Computed values

We ran r2SCAN on Nb substituting for Zr in ZrWTi3C5 (space group R3m) (1 in 4) and found that its unit cell dimension a is 3.108 Å, its lattice parameter c is 38.16 Å, its mean distance between the dopant and its 6 nearest neighbours is 2.239 Å and its lattice volume change on a per-atom basis is -0.835 %. When Sn(Ga) in SrGaSiH (space group P3m1, No. 156) (1 in 9) is calculated with r2SCAN (remark: doubtful), the mean dopant–nearest-neighbour distance is 1.958 Å. When a 2D sheet of NbTi2Sn2S10 (space group C2/m, No. 12) (1 layer) is calculated with r2SCAN+D3(BJ), the electronic density of states near the Fermi level (within about 0.2 eV) is 0.163 states/eV per atom. We ran PBEsol on the CoPt3Ni3 (11-20) surface (space group R3m, No. 160) (5.3 Å film) and found that its magnetic moment is 0.74 μB/atom.